Calculated properties

monoclinic HfO2, complex formed by an O-site vacancy and H in an interstitial position, defect charge +1, O site with CN = 3, host d(O–Hf) = 2.04–2.14 Å
functional: r2SCAN
remark: the H fills the vacancy
O Bader charge averaged over 3 atoms located 2.9 Å from the center of the defect: -1.35 e
Bader charge on a single O atom at 3.3 Å from the defect centre: -1.35 e
Bader charge on a single O atom at 3.6 Å from the defect centre: -1.35 e
Bader charge on a single Hf atom at 3.6 Å from the defect centre: 2.65 e
Bader charge on a single O atom at 4.0 Å from the defect centre: -1.34 e
Bader charge on a single O atom at 4.2 Å from the defect centre: -1.34 e

EtCpH adsorbed on Ir(111), EtCpH: 1-ethylcyclopentadiene
functional: detailed balance with unit sticking on rev-vdW-DF2
remark: this method missed its lab check on binding energies
log10 k_des(200 °C) in s⁻¹: -7.5
log10 k_des(300 °C) in s⁻¹: -2.8
log10 k_des(400 °C) in s⁻¹: 0.4

bare Si(111), with adatoms and rest atoms (2×2), Cl atom (bonded to Si of the surface) of reacted HfCl4 (split into Cl3Hf (on Si) and Cl (on Si)), adsorbate coverage of 0.65 per nm²
functional: r2SCAN+rVV10
remark: the real surface's full reconstruction is left out; other products may be lower
d(Cl–Si_surf): 2.09 Å
z coordinate relative to the highest non-hydrogen atom of the slab without adsorbate: 0.9 Å

CH3CH2CH on the silicon-terminated PtSi(011) surface, Miller index referred to axes b < a < c
functional: r2SCAN+rVV10//rev-vdW-DF2
remark: the same calculation in rev-vdW-DF2 missed its lab check
formation energy with CH4(g) and H2(g) as reference states: 2.14 eV

In2IrSr [Cmcm, #63], r2SCAN-optimized geometry with lattice parameters a < c < b
functional: LAK
ballistic conductance per unit area across the (001) plane: 0.459 ×10¹⁵ S/m²
ballistic conductance per unit area across the (100) plane: 0.512 ×10¹⁵ S/m²
ballistic conductance per unit area across the (010) plane: 0.251 ×10¹⁵ S/m²
ballistic conductance per unit area across the (110) plane: 0.488 ×10¹⁵ S/m²
ballistic conductance per unit area across the (101) plane: 0.502 ×10¹⁵ S/m²
ballistic conductance per unit area across the (011) plane: 0.417 ×10¹⁵ S/m²

the gas-phase ion-pair formation e⁻ + TeH(NMe2) → Te(NMe2)⁺ + H⁻ + e⁻
functional: r2SCAN-D4//ωB97X-D3(BJ)
remark: not checked against measurements
thermochemical threshold E_th(0 K): 9.18 eV

the gas-phase dissociative electron attachment e⁻ + ZnEt(SMe) → Zn(SMe) + C2H5⁻
functional: PBE0-D3(BJ)//ωB97X-D3(BJ)
remark: not checked against measurements
thermochemical threshold E_th(0 K): 3.08 eV

a-SiCN:H with 39 at.% H (modeled as Si36N22C28H54), reaction Si-C + HF → Si-F + H-C of one molecule with one Si-C bond, at one 1.85 Å bond picked as typical, with the attacked Si bonded to 1 H, 1 N and 2 C, and the leaving C to 1 H and 3 Si at angles of 106°, 110° and 116° to the bond, before the molecule comes
functional: r2SCAN+rVV10
remark: the glass is a bond-switching model
partial charge of the attacked silicon from Bader analysis: 2.83 e
q_Bader(leaving C): -2.12 e